DFT results

Q: What does r²SCAN on r²SCAN+rVV10 geometries give for a Cu atom (in C5H12CuNO; bonded to O and N, and to 2 O of the surface) of the adsorbed product of the step O-H* + Cu(dmap)2 → O-Cu(dmap)* + Hdmap (dmap = 1-dimethylamino-2-propoxo) on (101) surface of α-cristobalite SiO2 with a single-silanol density of 4.9 nm⁻² (coverage = 0.61/nm2) (remark: the product may have lower forms)?
A: The Bader charge on Cu in the ground state is 1.10 e, the q_Bader(Cu) with the core hole (hole charge included) is 1.38 e, the site-resolved Cu spin moment in the electronic ground state is 0.61 μ_B, the local spin moment of Cu in the presence of the core hole is 0.04 μ_B and the core-hole-induced increase in the adsorbate's Bader electron count (overestimates CT) is 0.31.